* Ru(0001)-p(2×2)-O (θ = 1/4, hcp sites), surface Ru atom (bonded to O and 9 Ru, and to O of the adsorbate; 1.1 Å below the adsorbate-free surface's top heavy atom) beside intact adsorbed (3-aminopropyl)triethoxysilane, at a coverage of 0.57/nm²: PBEsol ΔSCF on r2SCAN+rVV10 geometries (remark: its lab check passed, but had no case like this) core-level Ru 3d5/2 binding energy (from the Fermi level, calibrated to one measured line) 280.14 eV, core-level Ru 3d5/2 binding-energy shift (relative to the substrate's own line) 0.15 eV
* Ge(100)-(2×1), with one H on each dimer atom, Ru atom (in HO3Ru; bonded to 3 O, and to 2 Ge of the surface) of reacted RuO4 (split into GeHO3Ru (with GeH from the slab, on Ge) and O (on Ge)), coverage 0.78 per nm²: PBEsol ΔSCF on r2SCAN+rVV10 geometries (remark: its lab check passed, but had no case like this; its calibration, in a metal, may not carry over; other products may be lower; less sure, as electrons probably drifted into a level that the hole pulls down; less sure for a transition metal in a compound) core-level Ru 3d5/2 binding energy (from the vacuum level of the adsorbate-free surface, calibrated to one measured line) 286.49 eV
* chlorine-terminated silicon (111) with one chlorine atom on each outermost silicon atom, Ru atom (in O2Ru; bonded to 2 O, and to Cl of the surface) of reacted RuO4 (split into ClO2Ru (with Cl from the slab, on Si) and 2 × O (on Si)), at a coverage of 0.87/nm²: PBEsol ΔSCF on r2SCAN+rVV10 geometries (remark: its lab check passed, but had no case like this; its calibration, in a metal, may not carry over; other products may be lower; less sure, as electrons probably drifted into a level that the hole pulls down; functionals disagree widely; less sure for a transition metal in a compound) core-level Ru 3d5/2 binding energy (from the vacuum level of the adsorbate-free surface, calibrated to one measured line) 287.25 eV
* amorphous HfO2 with 6.7 F per nm², Ru atom (bonded to 10 C, and to Hf of the surface) of intact adsorbed RuCp2, coverage 0.84 per nm²: r2SCAN ΔSCF on r2SCAN+rVV10 geometries (remark: its lab check passed, but had no case like this; one small patch, and a learned potential made the glass; the surface is metastable, as it has a lower form; its calibration, in a metal, may not carry over; less sure for a transition metal in a compound) core-level Ru 3d5/2 binding energy (from the vacuum level of the adsorbate-free surface, calibrated to one measured line) 286.30 eV
* pristine TiN(100), Ru atom (bonded to 8 C) of intact adsorbed RuCpEt(CO)2, at a coverage of 0.86/nm²: RPBE ΔSCF on r2SCAN+rVV10 geometries (remark: its lab check passed, but had no case like this; its calibration, in a metal, may not carry over; less sure for a transition metal in a compound) core-level Ru 3d5/2 binding energy (from the Fermi level, calibrated to one measured line) 281.04 eV
* bare In0.5Ga0.5As(110), Ru atom (bonded to 4 O, and to As of the surface) of intact adsorbed RuO4, coverage 0.69 per nm²: HSE06 ΔSCF on r2SCAN+rVV10 geometries (remark: its lab check passed, but had no case like this; the alloy is an ordered stand-in; its calibration, in a metal, may not carry over; a bond of the surface opens; less sure, as electrons probably drifted into a level that the hole pulls down; less sure for a transition metal in a compound) core-level Ru 3d5/2 binding energy (from the vacuum level of the adsorbate-free surface, calibrated to one measured line) 288.94 eV
* pristine RuAl(110), Ru atom (bonded to 4 C, and to 2 Ru and 2 Al of the surface) of intact adsorbed (benzene)(1,3-cyclohexadiene)ruthenium, at a coverage of 1.00/nm²: RPBE ΔSCF on r2SCAN+rVV10 geometries (remark: its lab check passed, but had no case like this; partly dissociated, with a bond stretched by over 18%; its calibration, in a metal, may not carry over; at best metastable, as a reacted form is lower; less sure for a transition metal in a compound) core-level Ru 3d5/2 binding energy (from the Fermi level, calibrated to one measured line) 279.45 eV
* amorphous Al2O3 with 7.2 OH per nm², Ru atom (in a molecule with no bond to the surface; bonded to 10 C) of intact adsorbed (benzene)(1,3-cyclohexadiene)ruthenium, coverage 0.90 per nm²: HSE06 ΔSCF on r2SCAN+rVV10 geometries (remark: its lab check passed, but had no case like this; one small patch, and a learned potential made the glass; the surface is metastable, as it has a lower form; its calibration, in a metal, may not carry over; less sure for a transition metal in a compound) core-level Ru 3d5/2 binding energy (from the vacuum level of the adsorbate-free surface, calibrated to one measured line) 284.74 eV